When unstrained CuGaSe2 (chalcopyrite, I-42d) is measured, the highest zone-centre phonon is 273 cm⁻¹ (single crystal, E mode, Raman). We ran MACE-MPA-0+D3(BJ) (machine-learned potential) on chalcopyrite CuGaSe₂ (I-42d, tetragonal) (+1.5% equibiaxial strain in (001)) (remark: without LO-TO splitting) and found that its highest zone-center phonon frequency is 235 cm-1.